Calculations on chalcopyrite LiAlTe₂ with r2SCANh, of the electrons alone, at long wavelengths yield an optical birefringence of 0.052 and a real part of the refractive index of 2.324.
With r2SCAN, of the electrons alone, at long wavelengths, we obtain for BaZnF₄ in Cmc2₁ an optical birefringence of 0.030 and a real part of the refractive index of 1.560. As measured, it has a refractive index of 1.524 (at 530 nm, greatest principal value).
Calculations on 4H-ZnS in P63mc with r2SCANh, of the electrons alone, at long wavelengths yield an optical birefringence of 0.013 and a real part of the refractive index of 2.273. In experiments on ZnS (wurtzite, P63mc), the size of the birefringence is 0.02. In experiments on ZnS (zincblende, F-43m), the refractive index is 2.37 (average index).
Calculations on Sr3Cu2O4Cl2 in I4/mmm with HSE06, on the structure from r2SCAN, of the electrons alone, at long wavelengths yield an optical birefringence of 0.240 and a real part of the refractive index of 2.030.
With PBE0, of the electrons alone, at long wavelengths, we obtain for BiAl(BO₃)₂ in C2 an optical birefringence of 0.128 and a real part of the refractive index of 1.653.
Calculations on ScO₂ in C2/m with r2SCAN, of the electrons alone, at long wavelengths yield an optical birefringence of 0.192 and a real part of the refractive index of 2.115.
Calculations on CuAlSeS in I2₁2₁2₁ with B3LYP, of the electrons alone, at long wavelengths yield an optical birefringence of 0.018 and a real part of the refractive index of 2.387.
Calculations on K₄SnSe₄ in Pnma with r2SCAN, of the electrons alone, at long wavelengths yield an optical birefringence of 0.016 and a real part of the refractive index of 1.947.